First-principles data

| Formula | Symmetry | System | Method | Result |
|---|---|---|---|---|
| CoPtSi2 | P21 | (001) surface, 14.1 Å film | DFT-PBEsol | average distance from each atom to its closest neighbor 2.342 Å; film thickness measured between the outermost atomic centers 13.18 Å; minimum distance between any two atoms 2.247 Å |
| zinc-blende Sn₀.₅Ge₀.₅ | - | - | DFT-PBEsol | lattice parameter a 6.121 Å |